| Compound | Space group | Theory | Result |
|---|---|---|---|
| In<sub>3</sub>GaSe<sub>3</sub>S | #156 | PBE0@PBE | calculated largest gap near E<sub>F</sub> 1.869 eV; calculated HOMO-LUMO gap 1.869 eV |
| Cd2Al3InO8 | R-3m | LDA | reciprocal of the direction-averaged inverse hole effective mass 1.732 mₑ; mixing energy relative to CdIn<sub>2</sub>O<sub>4</sub> and CdAl<sub>2</sub>O<sub>4</sub> in the Fd-3m structure 18.33 meV/atom |